First-principles data

| Crystal | Symmetry | Functional | Result |
|---|---|---|---|
| Hf2TiGeO8 | No. 3 | DFT (PBEsol) | mean Ti–neighbor distance (6 nearest neighbors) 1.973 Å; mean Ge–neighbor distance (6 nearest neighbors) 1.919 Å |
| ordered SnSe0.5Te0.5 | No. 166 | DFT (PBEsol) | cell volume per atom 28.6 Å^3/atom |